Calculated properties

Task: estimate the rev-vdW-DF2//r2SCAN+rVV10 result for the reaction SiH3Cl(g) → SiH2Cl* + H* (dissociative adsorption) at the two atoms of one dimer (bare Si and bare Si) on clean Si(001) 2×1 (in-plane supercell area 2.36 nm²) (remark: not checked against measurements).
Answer: adsorption energy before reaction (negative if bound) -0.42 eV and reaction energy relative to the separated reactants -2.14 eV